compound	space group	functional	result
ZnPt3Y2	Fmmm, No. 69	r2SCAN	optical dielectric constant (real part, 633 nm) 1.1; absorptive part ε2 of the complex permittivity for 633 nm light 15
MnNi2Se6	C2/m, No. 12	r2SCAN+rVV10	DOS at the Fermi level 0.29 per eV per atom
VZn2	Cmcm	r2SCAN	average Bader charge of V 0.55 e; average Bader charge of Zn -0.27 e
Ga4Cu5	P-1, No. 2	r2SCAN	interband part of Im ε(ω) at a photon energy of 3 eV 8.9; interband part of Im ε(ω) at a photon energy of 5 eV 8.5
YBa2O3F	P4/nmm, No. 129	r2SCAN	theoretical VBM–CBM gap 3.9 eV
MgV8P12O48	P1, No. 1	r2SCAN+U	valence-band effective DOS at 300 K 3.5e+20 cm⁻³; splitting between the top valence band and the next same-spin band 0.00 eV; ΔE to VB top of opposite spin 1.02 eV
PuKI6	R-3, No. 148	HSE06	theoretical VBM–CBM gap 0.5 eV
Tl3RbCs2Cl6	C2/m, No. 12	r2SCAN+rVV10 shifted to the HSE06 gap	refractive index (589 nm, 35° from c) 1.83; index of refraction at 46° to the a-axis for a wavelength of 589 nm 1.84; refractive index along the b axis at 589 nm 1.84